Calculated properties

crystal  system  functional  interatomic separation r(Sb-N) for the 2 N atoms closest to Sb [Å]  stretching force constant between antimony and each of its 2 nearest nitrogen atoms [eV/Å²]  3rd shortest Sb–N interatomic distance [Å]  Sb–N bond-stretching force constant k (3rd closest N atom) [eV/Å²]  separation between antimony and its 4th closest neighboring nitrogen atom [Å]  k_stretch(Sb–N) for the 4th nearest N [eV/Å²]
w-AlN  antimony-on-aluminum substitution (Sb_Al), charge state -2  r²SCAN  2.17  8.3  2.48  1.9  2.81  1.8